| formula | symmetry | system | functional | shear modulus [GPa] | Young's modulus [GPa] |
|---|---|---|---|---|---|
| MgVH4 | R-3m, rhombohedral | no spin | GGA-PBE | 57 | 146 |